Calculated properties

compound; symmetry; case; method; γ_surf [J m-2]
TaMo2; Cmcm; (001)-oriented surface, 9.0 Å thin film; PBEsol; 3.06